Simulation summary

Task: estimate the r2SCAN result for Ca3Al3SbSi2O14 [P321, No. 150].
Answer: bulk modulus 118 GPa

Task: estimate the r2SCAN result for NaAuSn [Imm2, No. 44].
Answer: magnetic moment 0.0 μB per atom

Task: estimate the r2SCAN result for the (201) surface of Fe7Ni5 [Cmmm, No. 65].
Answer: surface energy 2.3 J/m²

Q: What does HSE06 give for Bi5CoFe4O15 [R3c, No. 161]?
A: The computed band gap is 3.2 eV.

Q: What does G₀W₀@r2SCAN (with r2SCAN's spin-orbit coupling added) give for rock salt PbTe?
A: The computed least direct gap by G0W0 with spin-orbit coupling is 0.31 eV and the computed excess of the least direct gap over the band gap by G0W0 with spin-orbit coupling is 0.00 eV.

Task: estimate the r2SCAN result for LaPt2Si2 [I4/mmm, No. 139].
Answer: volume 18 Å³ per atom

Q: What does r2SCAN give for Nd2Hf2O7 [Fd-3m]?
A: The volume is 14 Å³ per atom.

Q: What does r2SCANh give for Sn16O31S [Cm] (no spin)?
A: The formation energy is -1.8 eV per atom.

Task: estimate the r2SCAN result for Ra3La4O9 [Cc, No. 9].
Answer: formation energy -3.2 eV per atom

Task: estimate the r2SCAN result for SrCaMgP2 [Cmc2_1, No. 36].
Answer: formation energy -1.3 eV per atom

Task: estimate the r2SCAN result for the (010) surface of Sc2TaC3 [Immm, No. 71] (remark: on (010), next to C and Sc).
Answer: barrier to splitting gaseous H2 in r2SCAN 0.34 eV, barrier to splitting adsorbed H2 in r2SCAN 0.45 eV and transition-state energy for splitting H2 in r2SCAN 0.34 eV

Task: estimate the r2SCAN result for Sr2La2CoFeO8 [Cmmm, No. 65].
Answer: magnetic moment 0.0 μB per atom